First-principles data

We ran r2SCAN on a platinum dopant on a copper site (next to 3 Ga and 6 La) in LaCuGa in P31m (substitution level 1/18) and found that its substitution energy is -2.13 eV.
We ran HSE06 on a palladium dopant on a gold site (14-fold site) in LaScAu4In2 in R-3m (substitution level 1/16) and found that its substitution energy is -0.57 eV.
We ran HSE06 on Na substituting for Mg in MgMoF5 in C2/c (1 in 4) (remark: not the ground state; doubtful: it includes the strain energy of another functional's geometry) and found that its substitution energy is 2.19 eV.
When Br substituting for Se (site 1 of 2) in Cu3PS2Se2 in Pmn21 (1 in 8) is calculated with PBEsol, the substitution energy is 0.28 eV.
We ran rVV10 on a sulfur dopant on a tellurium site (site 1 of 2) in Ta2WSe4Te2 in P3m1 (substitution level 1/8) and found that its substitution energy is -1.35 eV.
When an aluminum dopant on a silicon site (site 1 of 2) in Mo4Co4GeSi3 in C2 (substitution level 1/9) is calculated with r2SCAN, the substitution energy is 0.10 eV.
We ran r²SCAN+D3(BJ)-ATM on a zirconium dopant on a hafnium site in NaLaHf2O6 in Imm2 (substitution level 1/8) (remark: doubtful: it includes the strain energy of another functional's geometry) and found that its substitution energy is 0.29 eV.
When P substituting for N in MnCN2 in R-3m (1 in 16) is calculated with HSE06 (remark: doubtful: it includes the strain energy of another functional's geometry), the substitution energy is 2.59 eV.
When a bismuth dopant on a titanium site (site 1 of 4) in HfTi4NbN6 in P3m1 (substitution level 1/16) is calculated with HSE06 (remark: doubtful: it includes the strain energy of another functional's geometry), the substitution energy is 9.61 eV.
When a palladium dopant on a nickel site in Ti2NiB2 in P4/mbm (substitution level 1/8) is calculated with mBEEF (remark: doubtful: it includes the strain energy of another functional's geometry), the substitution energy is 0.02 eV.
We ran PBEsol on a tungsten dopant on a vanadium site in VRuGa in I4mm (substitution level 1/9) and found that its substitution energy is 0.92 eV.
When La substituting for Sr in SrHgPb in Cmc21 (1 in 8) is calculated with r2SCAN, the substitution energy is 0.08 eV.
When a phosphorus dopant on a tellurium site (site 1 of 3) in Sn5Te6 in C2/m (substitution level 1/18) is calculated with HSE06 (remark: doubtful: it includes the strain energy of another functional's geometry), the substitution energy is 1.02 eV.
When Bi substituting for Te in Fr2ZnTe2 in C2/c (1 in 12) is calculated with LDA (remark: doubtful: it includes the strain energy of another functional's geometry), the substitution energy is 2.19 eV.
When a sodium dopant on a calcium site in CaCrMnP2 in I-4m2 (substitution level 1/5) is calculated with MACE-MPA-0 (machine-learned potential) (remark: doubtful: it relaxed to a cell whose proportions differ from the given one's by over 8%), the substitution energy is 1.62 eV.
We ran LDA on a cadmium dopant on a zinc site (next to 4 Se) in ordered ZnS0.25Se0.75 in P-4m2 (substitution level 1/16) (remark: doubtful: it includes the strain energy of another functional's geometry) and found that its substitution energy is 0.42 eV.
We ran HSE06 on a calcium dopant on a magnesium site in MgLaY in I4mm (substitution level 1/9) and found that its substitution energy is 0.65 eV.
When a molybdenum dopant on a gold site in A15 V3Au (substitution level 1/8) is calculated with HSE06, the substitution energy is -0.64 eV.
We ran PBEsol on V substituting for Zr in HfZrIr6 in P4/mmm (1 in 4) and found that its substitution energy is 1.04 eV.
We ran PBEsol on a tin dopant on an iron site in tetrataenite (NiFe) (substitution level 1/16) and found that its substitution energy is 0.12 eV.
We ran HSE06 on an aluminum dopant on a silicon site (site 4 of 7) in ordered Sn0.125Si0.875 in Pmm2 (substitution level 1/28) (remark: doubtful: it includes the strain energy of another functional's geometry) and found that its substitution energy is 0.46 eV.
When a selenium dopant on a tellurium site in CuSbTe in P213 (substitution level 1/8) is calculated with PET-OMAD-S (machine-learned potential), the substitution energy is -0.18 eV.
When a carbon dopant on a sulfur site (site 3 of 4) in 6R-tantalum(IV) sulfide in R3m (substitution level 1/16) is calculated with r²SCAN+D3(BJ)+SOC (remark: doubtful: it includes the strain energy of another functional's geometry), the substitution energy is 3.34 eV.
When As substituting for C in Al2CS in P-4m2 (1 in 8) is calculated with HSE06 (remark: doubtful: it includes the strain energy of another functional's geometry), the substitution energy is -0.15 eV.